DFT results

isolated neutral Ca–Pt diatomic system, head-on impact, CM-frame energies, lowest electronic state obtained; scalar-relativistic LDA (remark: not checked against measurements; lacks spin-orbit coupling, which matters here); apsis of the collision at 1 eV 1.646 Å; apsis of the collision at 3 eV 1.594 Å; apsis of the collision at 10 eV 1.475 Å; apsis of the collision at 30 eV 1.304 Å; apsis of the collision at 100 eV 1.069 Å
an isolated pair of neutral Ti and Ba atoms, lowest electronic state found, head-on collision, by centre-of-mass energy; scalar-relativistic MP2 (remark: not checked against measurements); apsis of the collision at 3 eV 1.939 Å; apsis of the collision at 100 eV 1.137 Å; apsis of the collision at 300 eV 0.871 Å; apsis of the collision at 1000 eV 0.614 Å; apsis of the collision at 3000 eV 0.4338 Å
an isolated pair of neutral Cr and Pt atoms, lowest electronic state found, head-on collision, by centre-of-mass energy; scalar-relativistic MP2 (remark: not checked against measurements; lacks spin-orbit coupling, which matters here; less sure, as one determinant describes the pair poorly); apsis of the collision at 1 eV 1.716 Å; apsis of the collision at 3 eV 1.639 Å
isolated neutral Sn–I diatomic system, head-on impact, CM-frame energies, lowest electronic state obtained; scalar-relativistic Hartree-Fock (remark: not checked against measurements); apsis of the collision at 1 eV 2.185 Å; apsis of the collision at 3 eV 2.073 Å; apsis of the collision at 10 eV 1.859 Å; apsis of the collision at 30 eV 1.593 Å; apsis of the collision at 100 eV 1.275 Å; apsis of the collision at 300 eV 1.012 Å
an isolated pair of neutral Cs atoms, lowest electronic state found, head-on collision, by centre-of-mass energy; scalar-relativistic MP2 (remark: not checked against measurements); apsis of the collision at 1 eV 2.972 Å; apsis of the collision at 3 eV 2.592 Å; apsis of the collision at 10 eV 2.178 Å; apsis of the collision at 30 eV 1.806 Å; apsis of the collision at 100 eV 1.403 Å; apsis of the collision at 300 eV 1.057 Å
isolated neutral He–Cr diatomic system, head-on impact, CM-frame energies, lowest electronic state obtained; scalar-relativistic PBE0 (remark: not checked against measurements); apsis of the collision at 1 eV 1.654 Å; apsis of the collision at 3 eV 1.348 Å; apsis of the collision at 10 eV 1.053 Å; apsis of the collision at 30 eV 0.803 Å; apsis of the collision at 100 eV 0.543 Å; apsis of the collision at 300 eV 0.3661 Å
an isolated pair of neutral Zr and La atoms, lowest electronic state found, head-on collision, by centre-of-mass energy; scalar-relativistic Hartree-Fock (remark: not checked against measurements); apsis of the collision at 1 eV 2.286 Å; apsis of the collision at 3 eV 2.095 Å; apsis of the collision at 10 eV 1.832 Å; apsis of the collision at 30 eV 1.566 Å; apsis of the collision at 100 eV 1.261 Å; apsis of the collision at 300 eV 0.980 Å
isolated neutral Mg–Sr diatomic system, head-on impact, CM-frame energies, lowest electronic state obtained; scalar-relativistic Hartree-Fock (remark: not checked against measurements); apsis of the collision at 1000 eV 0.4938 Å; apsis of the collision at 3000 eV 0.321 Å
isolated neutral Au–Bi diatomic system, head-on impact, CM-frame energies, lowest electronic state obtained; scalar-relativistic Hartree-Fock (remark: not checked against measurements); apsis of the collision at 300 eV 1.075 Å; apsis of the collision at 1000 eV 0.814 Å; apsis of the collision at 3000 eV 0.608 Å
isolated neutral Ru–Ag diatomic system, head-on impact, CM-frame energies, lowest electronic state obtained; scalar-relativistic MP2 (remark: not checked against measurements; less sure, as one determinant describes the pair poorly); apsis of the collision at 3000 eV 0.4983 Å
isolated neutral Cr–Au diatomic system, head-on impact, CM-frame energies, lowest electronic state obtained; scalar-relativistic r2SCAN (remark: not checked against measurements); apsis of the collision at 1 eV 1.870 Å; apsis of the collision at 3 eV 1.775 Å; apsis of the collision at 10 eV 1.592 Å; apsis of the collision at 30 eV 1.370 Å; apsis of the collision at 100 eV 1.097 Å; apsis of the collision at 300 eV 0.867 Å
isolated neutral Zn–Re diatomic system, head-on impact, CM-frame energies, lowest electronic state obtained; scalar-relativistic MP2 (remark: not checked against measurements; lacks spin-orbit coupling, which matters here); apsis of the collision at 1 eV 2.296 Å; apsis of the collision at 3 eV 1.979 Å; apsis of the collision at 10 eV 1.672 Å; apsis of the collision at 100 eV 1.109 Å